Simulation summary

B2GP-PLYP-D3(BJ)//ωB97X-D3(BJ) gives the gas-phase dissociative ionization e⁻ + GaHI → GaH⁺ + I + 2 e⁻ (remark: not checked against measurements) a thermodynamic threshold energy at 0 K of 10.14 eV. transition-state theory on optB88-vdW//r2SCAN+rVV10 predicts that the reaction HfCl4 → HfCl3* + Cl* at a full inhibitor layer of benzotriazole (bound by benzotriazole → C6H4N3* + ½ H2; 4.7 per nm²), less one molecule per cell, on Cu(111) (clean surface) (1.48 nm² periodic slab, gas held at 10 Pa) (remark: not checked against measurements; the inhibitors move aside, over an unknown barrier; with estimated vibrations) has an activation energy of the reaction from the adsorbed state, from the local Arrhenius slope at 250 °C of 1.44 eV, a log10 of the first-order rate constant for reaction of the adsorbed species, in s⁻¹, at 250 °C of -0.7, a decadic logarithm of the reverse reaction rate constant, k in s⁻¹, at 250 °C of 8.9 and a log10(r_fwd / s⁻¹) per site at 250 °C, reverse reaction neglected of -1.5. transition-state theory on optB88-vdW//r2SCAN+rVV10 (no better than guessing on published processes) gives the initial uptake of MoCl5 after the inhibitor aniline (100 Pa; a full layer wherever it stays) on bare Mo(110) versus dried amorphous SiO2, with strained, exposed Si and 1.4 free OH per nm² (precursor supplied at 10 Pa) (remark: r2SCAN+rVV10 missed its lab check on sticking probabilities; first steps on ideal surfaces, not a film's selectivity; one patch of a glass that a learned potential made; the limits are for a further step that takes 1 s or no time; the slab has a lower form; this approach missed its lab check on selectivity; uptake on dried SiO2 is rough) a lower limit of log10 of the uptake rate on Mo(110) over that on dried SiO2 (250 °C) of 7.4, a lower limit of log10 of the uptake rate on Mo(110) over that on dried SiO2 (400 °C) of -1.4, a upper limit of log10 of the uptake rate on Mo(110) over that on dried SiO2 (250 °C) of 9.2 and a upper limit of log10 of the uptake rate on Mo(110) over that on dried SiO2 (400 °C) of 0.0. HSE predicts that platinum adatom on a single layer of InSe in vacuum, with no substrate (remark: such sites, shapes and spins missed their lab check) has a net spin polarization N_↑ − N_↓ in the -1 charge state of 1 μ_B, a nearest-neighbour Pt–Se distance in charge state -1 of 2.41 Å, a vertical distance of Pt above the outermost atomic plane, charge -1 of 0.05 Å and a Bader charge on Pt (q = -1) of -0.44 e. HSE06 at r2SCAN's lattice predicts that a C–B defect pair (C_{Si}–B_{Si}) in beta-Si3N4 in P6_3/m (C1-symmetric defect with net charge 0) has a length of the shortest C–N bond at the defect center of 1.341 Å and an interatomic distance d_B–N from the defect B, averaged over 3 adjacent N atoms of 1.573 Å. PBE0-D3(BJ)//ωB97X-D3(BJ) gives the gas-phase dissociative ionization e⁻ + BH(NMe3) → B(NMe3)⁺ + H + 2 e⁻ (remark: not checked against measurements; a ground state's spin is unsure) a thermodynamic threshold energy at 0 K of 8.81 eV. PBEsol on HSE06 geometries gives Al on Si's site next to Au on Si's site in diamond cubic Si in Fd-3m (charge +1, spin 1/2, about Cs symmetry, nucleus: Si with 3 Si at 2.33 to 2.37 Å and 1 Au at 2.45 Å, 4.12 Å from the atom with the most spin, mean of 2 alike) (remark: rough, as it's sensitive to the k-mesh; the isotropic part lacks core polarization) an isotropic hyperfine constant a(²⁹Si) of -11.1 MHz and an axial spin-dipolar term b of the ²⁹Si A-tensor (A∥ = a_iso + 2b) of -6.35 MHz. DD-PBE0 + transition-state theory with r2SCAN prefactors gives an O vacancy in amorphous In2O3 (mean over samples) (remark: a learned potential made the glass; not checked against measurements) a log10 of the defect diffusion coefficient in cm²/s at 100 °C, with the Fermi level at the CBM and trapping at charge 0 of -16.6, a log10 of the defect diffusion coefficient in cm²/s at 200 °C, with the Fermi level at the CBM and trapping at charge 0 of -13.4, a log10 of the defect diffusion coefficient in cm²/s at 300 °C, with the Fermi level at the CBM and trapping at charge 0 of -11.3 and a log10 of the defect diffusion coefficient in cm²/s at 400 °C, with the Fermi level at the CBM and trapping at charge 0 of -9.8. ωB97M-V/C-PCM//B3LYP-D4 gives the aqueous GeF3-OGe(OH)3 + H2O2 reaction (Ge–O cleaved, etchant O–O bond preserved, GeO2 cluster model) (3 additional explicit water molecules, 1 M etchant, associative mechanism) (remark: this method missed its lab check; no saddle was found, so a constrained structure stands in for it; in ωB97M-V/SMD it lies below a neighboring minimum, so is no barrier from that side) a first transition-state free energy referenced to the reactants at infinite separation (germanium–oxygen bond formation, 25 °C) of 30.5 kJ/mol. HSE06 on r2SCAN+rVV10 geometries gives Hf0.5Zr0.5O2 in the tetragonal P42/nmc phase with 6.25% titanium substitution on the cation sublattice (lattice-matched to the polar phase's (111) plane under -1% biaxial strain, own minimum-energy orientation, cation disorder from a single Hf15Zr15Ti2O64 SQS) (remark: not checked against measurements; the tetragonal cell is distorted, and is tetragonal only on average) a ΔE_HOMO relative to the polar Pca2_1 film, aligned at the anions of -0.15 eV and an E_CBM − E_CBM(polar Pca21 film), aligned at the anions of 0.27 eV. r²SCAN gives an O atom (neighbours Ga at 1.85 Å (which has 4 O), Ga at 1.87 Å (4 O), In at 2.14 Å (5 O)) in amorphous mixed oxide of indium, gallium and zinc in the atomic proportions 1:2:1 (pristine, quenched model 1) (remark: not checked against measurements; a learned potential made the glass) an O 1s XPS binding energy shift (initial-state approximation) referenced to the mean of all O sites in the defect-free film of 0.56 eV. ωB97M-V//ωB97X-D3(BJ) predicts that the dissociation of gas-phase BF(OH2)⁺ into B(OH2)⁺ and F (remark: not checked against measurements) has a reaction energy for dissociation at 0 K of 5.72 eV. ωB97M(2)//PBE0-D3(BJ) predicts that the gas-phase reaction RhH(PF3)4 → Rh(PF3)4 + H (remark: not checked against measurements) has a ΔHr(T = 298 K) of 325.8 kJ/mol. PBE0-D3(BJ)/SMD//B3LYP-D4 predicts that the aqueous cleavage of the Hf-N bond of Hf(NH2)3-NHHf(NH2)3 (a cluster model of a nitrogen-rich nitride of Hf) by H2O2 (keeping its O-O bond) (3 further explicit waters, etchant at 1 mol/L, a path on which the metal first binds the new group) (remark: this method missed its lab check; in ωB97M-V/SMD it lies below a neighboring minimum, so is no barrier from that side; includes the metal's uptake of water; the metal may hold too few waters; forms with a further bridge, which can be much lower, were left out) has a G_rel of the 3rd TS (Hf-N bond-breaking step, T = 25 °C, zero at isolated reactants) of -418.5 kJ/mol. HSE predicts that H at an interstitial site (H_{i}) in 3C-GaP (charge 0, spin 1/2, about C3v symmetry, nucleus: P with 4 Ga at 2.36 Å, 5.96 Å from the atom with the most spin, mean of 3 alike) (remark: this charge is never the stable one; the isotropic part lacks core polarization) has a ³¹P Fermi contact hyperfine constant of 28.1 MHz and a ³¹P anisotropic hyperfine coupling constant b (A∥ = a + 2b) of 3.61 MHz. LC-ωPBE-D3(BJ)/SMD//B3LYP-D4 gives the aqueous cleavage of the Si-B bond of Si(OH)3-BH3⁻ (a cluster model of boron-doped silicon) by OH⁻ (extra explicit H2O: 3, etchant: 1 mol/L, mechanism: dissociative) (remark: this method missed its lab check; continuum solvation is poor at so high a charge) a ΔG(separated reactants → reactant complex) at 25 °C of 16.5 kJ/mol, a Gibbs energy of the first transition state relative to the separated reactants (Si-B breaks and 2 H transfers, 25 °C) of 138.6 kJ/mol, a ΔG of INT relative to isolated reactants at 25 °C (bond broken, vacated site empty) of 42.6 kJ/mol, a Gibbs free energy of TS2 (Si–O bond formation) relative to the separated reactants at 25 °C of 74.9 kJ/mol and a Gibbs free energy of the product complex relative to the separated reactants at 25 °C of -91.5 kJ/mol. transition-state theory with Eckart tunneling on r2SCAN-D4//ωB97X-D3(BJ) predicts that the gas-phase reaction Zr(N(CH3)2)4 + cyclo[NHSiH2NHSiH2] → Zr(cyclo[NSiH2NHSiH2])(N(CH3)2)3 + HN(CH3)2 (second reactant: a molecular model of a silazane ring of two Si; surface modeled: silicon nitride) (remark: not checked against measurements; a structure keeps a stray imaginary mode; overstated, as the saddle lies below the reactants) has a log10(k∞/cm³ molecule⁻¹ s⁻¹) at 100 °C of -15.1, a log10(k∞/cm³ molecule⁻¹ s⁻¹) at 200 °C of -15.2, a log10(k∞/cm³ molecule⁻¹ s⁻¹) at 300 °C of -15.2 and a log10(k∞/cm³ molecule⁻¹ s⁻¹) at 400 °C of -15.2. HSE06 (partly with r2SCAN force constants) + T-matrix and Boltzmann transport gives substitutional P on the N site (P_{N}) in wurtzite InN in P6_3mc (charge state 0, defect concentration 1×10²⁰ cm⁻³, orientational average) (remark: the same calculation in r2SCAN missed its lab check) a lattice thermal conductivity κL at 200 K of 112 W/mK, a lattice thermal conductivity κL at 400 K of 59.0 W/mK and a lattice thermal conductivity κL at 600 K of 39.8 W/mK. r²SCAN gives normal O site near the interface of an amorphous SiO2 film on amorphous InGaZnO4 (model 2) (6.4 Å into the amorphous InGaZnO4 from interface 2, total charge +1, reaction: O-H → H on another O, sought towards the channel's middle) (remark: one path at one site in one model; may include a change elsewhere in the stack; not checked against measurements) an activation energy of the forward reaction of 0.14 eV. LAK on r2SCAN geometries predicts that a Zn atom (bonded to 4 O; 3.62 Å from the defect) at interstitial H (charge -1; as H on metal; nearest metals Zn at 1.6 Å, Zn at 1.8 Å, Zn at 2.6 Å, Ga at 2.9 Å and Zn at 3.2 Å) in amorphous Ga-Zn oxide (Ga:Zn = 1:5) (remark: such values missed their lab check; a learned potential made the glass; usually not the lowest form at this charge; the sign means little, as η is near 1) has a nuclear quadrupole coupling constant C_Q of ⁶⁷Zn of -24.0 MHz. PBEsol + Boltzmann transport with a constant mean free path gives Zr2Ga in I4/mcm (cell and coordinates from the r²SCAN meta-GGA) (remark: the same calculation in r2SCAN missed its lab check) an apparent carrier conc. n_Hall at 295 K (from magnitude of avg. RH) of 2.79 ×10²² cm⁻³ and a Hall mobility μH at 295 K per nanometer of mean free path of 1.84 cm2/V·s. LAK on r2SCAN geometries gives an O atom (bonded to 2 In, 1 Ga and 1 Zn; 3.47 Å from the defect) at an O vacancy holding one H (charge -1; as H on metal; the missing O was bonded to 2 In and 1 Ga; nearest metals Ga at 1.9 Å, In at 2.0 Å, In at 2.2 Å, Zn at 3.3 Å and Zn at 3.4 Å) in amorphous InGaZnO4 of low density (4.75 g/cm³) (remark: such values missed their lab check; a learned potential made the glass; the structure isn't a minimum in HSE06; metals trap two of the electrons, and in HSE06 such forms are almost never as stable as charge +1) a ¹⁷O quadrupolar coupling constant C_Q of -3.43 MHz. r2SCAN with semicore states predicts that an O atom (bonded to 1 In and 3 Zn at 1.99 to 2.08 Å) in amorphous In-Ga-Zn oxide (In:Ga:Zn = 3:1:2) (defect-free, quenched sample 6) (remark: such values missed their lab check; a learned potential made the glass; the sign means little, as η is near 1) has a ¹⁷O quadrupolar coupling constant C_Q of 2.38 MHz. HSE predicts that substitutional As on the La site (As_{La}) in hexagonal La2O3 in P-3m1 (remark: a further charge may be stable) has a q_max (stable charge states) of 2 e and a lowest charge state that is stable of 0.00 e. r2SCAN+rVV10 predicts that an unsupported 6-cation-layer Hf0.5Zr0.5O2 (100) slab cleaved from the centrosymmetric orthorhombic Pbcn phase (indexed with a = 4.9 Å, b = 5.7 Å, c = 5.2 Å, alternating Hf/Zr layers, coverage of 1 H2O per 30 Å² surface cell on each side) (remark: not checked against measurements) has an interlayer spacing between cation layers 1 and 2 (numbered from the surface, averaged over both faces) of 2.496 Å, an interlayer spacing between cation layers 2 and 3 (numbered from the surface, averaged over both faces) of 2.474 Å and an interlayer spacing between cation layers 3 and 4 (numbered from the surface, averaged over both faces) of 2.477 Å. r2SCAN+rVV10 predicts that Mg-doped wurtzite ZnO with Mg on 33.3% of cation sites ((0001) film, εxx = εyy = -1%, single SQS cell (Zn32Mg16O48)) has a mean in-plane Born effective charge of Zn (plane normal to c) of 2.00 e, an average Born effective charge of Zn along the c axis of 2.07 e, a mean in-plane Born effective charge of Mg (plane normal to c) of 1.89 e, an average Born effective charge of Mg along the c axis of 1.95 e, a mean in-plane Born effective charge of O (plane normal to c) of -1.96 e and an average Born effective charge of O along the c axis of -2.03 e. r2SCAN ΔSCF on r2SCAN+rVV10 geometries predicts that an F atom (in BF2; bonded to B; one of 2 alike) of reacted BF3 (split into CH3BF2 (with CH3 from the slab, with no bond to the surface) and F (on Si)) on amorphous SiO2 with 4.1 Si-CH3 per nm² (coverage 0.69 per nm²) (remark: its lab check passed, but had no case like this; one small patch, and a learned potential made the glass; other products may be lower) has a F 1s binding energy (referenced to the vacuum level of the adsorbate-free surface, calibrated to one measured line) of 691.90 eV. r2SCAN+rVV10 predicts that Gd,Ce-codoped polar orthorhombic (Pca2_1) HfO2 with Gd on 12.5% and Ce on 6.25% of the cation sites and compensating vacancies on 3.12% of the O sites (zero stress, single Hf26Gd4Ce2O62 SQS, single domain, axis 1 ∥ long axis, axis 3 ∥ P (fluorite reference)) (remark: not checked against measurements; the polar phase is strongly distorted) has a piezoelectric charge coefficient (d33) of -0.8 pm/V, a piezoelectric charge coefficient (d31) of -0.1 pm/V, a piezoelectric charge coefficient (d32) of -1.1 pm/V, a piezoelectric charge coefficient (d15) of 3.4 pm/V, a piezoelectric charge coefficient (d24) of 7.2 pm/V and an effective piezoelectric coefficient d33,f of a clamped film along c of -1.26 pm/V. RPBE//rev-vdW-DF2 gives the surface step NH2* + O* ⟶ NH* + OH* on RuSi(110) with the CsCl structure and mixed Ru/Si termination (remark: a lower minimum lies just before the saddle) an Ea relative to separately adsorbed reactants of 0.74 eV. r²SCAN predicts that a native Ti interstitial (Ti_{i}) in TiSi2 in Cmcm (remark: not checked against measurements; its lowest form is Ti on Si's site plus Si interstitial; a lower path may exist; uses lower magnetic states in which it wasn't relaxed) has a migration volume along b of 2.0 Å3, a Vineyard attempt frequency along b of 29 THz and an unstable-mode frequency (magnitude) at the saddle point for diffusion along the b axis of 2.0 THz. r2SCAN+rVV10 gives N2O adsorbed at the bare (-111) face of monoclinic HfO2 (molecular adsorbate, areal density 0.76 nm⁻²) a min. d(O–Hf), adsorbate O to surface Hf of 2.49 Å, a largest change in d(N–O) from the free to the adsorbed molecule of 0.013 Å and a maximum change in N–N bond length upon adsorption of -0.009 Å. ωB97M-V//ωB97X-D3(BJ) gives the gas-phase dissociation Si(nPr)⁻ → Si + nPr⁻ (remark: not checked against measurements) a reaction energy for dissociation at 0 K of 3.69 eV.